{"compound": "BaCaSb", "space_group": "P4/nmm", "system": "(101) surface, 12.9 Å film", "method": "r2SCAN+SOC", "D(E) averaged from about 0.2 eV below to about 0.2 eV above E_F [states/eV per atom]": 0.877}
{"compound": "orthorhombic Ge₂Si₂C", "space_group": "No. 44", "system": "(100) slab, film 5.4 angstroms in thickness", "method": "AM05", "remark": "doubtful: the cells may differ in a second way, such as a distortion that only some of them made, so their differences needn't come from the stated change", "D(E) averaged from about 0.2 eV below to about 0.2 eV above E_F [states/eV per atom]": 0.341}
{"compound": "hexagonal Al₂Ag₃Au₃", "space_group": "No. 189", "method": "HSE", "D(E) averaged from about 0.2 eV below to about 0.2 eV above E_F [states/eV per atom]": 0.188}
{"compound": "Sr2Pd2Ga", "space_group": "Immm", "method": "rMGGAC", "D(E) averaged from about 0.2 eV below to about 0.2 eV above E_F [states/eV per atom]": 0.490}
{"compound": "Ir2PdNi", "space_group": "R-3m", "system": "(11-20) surface, 4.0 Å film", "method": "SOGGA", "D(E) averaged from about 0.2 eV below to about 0.2 eV above E_F [states/eV per atom]": 1.833}
{"compound": "tetragonal MoNbO₄", "space_group": "No. 119", "method": "r²SCAN", "D(E) averaged from about 0.2 eV below to about 0.2 eV above E_F [states/eV per atom]": 0.262}
{"compound": "rhombohedral Ba₃As", "space_group": "No. 166", "method": "GGA-PBEsol", "D(E) averaged from about 0.2 eV below to about 0.2 eV above E_F [states/eV per atom]": 1.240, "average electron speed at the Fermi level [10⁵ m/s]": 1.924, "stiffness matrix element C11 [GPa]": 28.31, "stiffness matrix element C12 [GPa]": 10.21, "stiffness matrix element C13 [GPa]": 7.16, "stiffness matrix element C33 [GPa]": 24.71}
{"compound": "tetragonal AlAgCoTi", "space_group": "No. 99", "system": "(110) slab, film 12.1 angstroms in thickness", "method": "SOGGA", "D(E) averaged from about 0.2 eV below to about 0.2 eV above E_F [states/eV per atom]": 0.798}
{"compound": "orthorhombic ordered HfTa₀.₅Nb₀.₅Ge", "space_group": "No. 71", "system": "(100) slab, film 7.6 angstroms in thickness", "method": "r2SCAN+SOC", "D(E) averaged from about 0.2 eV below to about 0.2 eV above E_F [states/eV per atom]": 1.005}
{"compound": "Ba3Sr2In4", "space_group": "P-3m1", "system": "(10-11) surface, 18.4 Å film", "method": "HSE", "D(E) averaged from about 0.2 eV below to about 0.2 eV above E_F [states/eV per atom]": 0.590}
{"compound": "monoclinic ReMoS₃Se", "space_group": "No. 8", "system": "two-dimensional (2D) nanosheet, 1L", "method": "optB88-vdW", "D(E) averaged from about 0.2 eV below to about 0.2 eV above E_F [states/eV per atom]": 0.564}
{"compound": "MgTiAu4", "space_group": "P4/mmm", "method": "MS1", "D(E) averaged from about 0.2 eV below to about 0.2 eV above E_F [states/eV per atom]": 0.492}
{"compound": "tetragonal Zn₃Pd", "space_group": "No. 139", "system": "(100) slab, film 7.4 angstroms in thickness", "method": "optB88-vdW", "D(E) averaged from about 0.2 eV below to about 0.2 eV above E_F [states/eV per atom]": 0.291}
{"compound": "phi-AgIn2", "space_group": "I4/mcm", "system": "(100) surface, 10.2 Å film", "method": "GGA-PBEsol", "D(E) averaged from about 0.2 eV below to about 0.2 eV above E_F [states/eV per atom]": 0.470}
{"compound": "hexagonal AlCo₃Zr₂", "space_group": "No. 194", "system": "(101̄0) slab, film 13.1 angstroms in thickness", "method": "GGA-PBEsol", "D(E) averaged from about 0.2 eV below to about 0.2 eV above E_F [states/eV per atom]": 0.974}
{"compound": "rhombohedral ScLaSe₂", "space_group": "No. 166", "system": "(112̄0) slab, film 15.9 angstroms in thickness", "method": "r2SCAN+D3(BJ)+SOC", "D(E) averaged from about 0.2 eV below to about 0.2 eV above E_F [states/eV per atom]": 0.651}